{"formula": "O_i point defect near the interface of a-Al2O3 on a-InGaZnO4", "case": "1.5 Å into the amorphous InGaZnO4 from interface 2, bonded to 1 Al + 1 O at charge 0, bonded to 1 Al + 2 In at charge -2", "xc": "TASK", "remark": "one site in one model; shallow levels aren't counted; includes a wider rearrangement of the stack", "stable charge with the Fermi level at the VBM of amorphous InGaZnO4 [e]": 0.00, "stable charge with the Fermi level at the CBM of amorphous InGaZnO4 [e]": -2}
{"formula": "substitutional N on an O site with added H near the amorphous SiO2/amorphous InGaZnO4 interface", "case": "6.3 Å into the amorphous InGaZnO4 from interface 2", "xc": "r2SCAN", "remark": "one site in one model; shallow levels aren't counted; the passivant doesn't stay bonded at the defect; includes a wider rearrangement of the stack; a more oxidized form may be more stable", "stable charge with the Fermi level at the VBM of amorphous InGaZnO4 [e]": 6, "stable charge with the Fermi level at the CBM of amorphous InGaZnO4 [e]": 0.00}